Computed values

Task: estimate the DFT (LDA) result for InGa4AlP6 (space group No. 156).
Answer: calculated Eg (direct) 0.914 eV

Q: What does AM05 give for HfZr3O8 (space group P-42m)?
A: The calculated Eg (direct) is 4.230 eV.

Task: estimate the PBE0@PBE result for BaHgPbSe3 (space group No. 174).
Answer: calculated Eg (direct) 2.231 eV

Q: What does DFT (PBEsol) give for InGa2P3 (space group No. 36)?
A: The calculated Eg (direct) is 1.214 eV.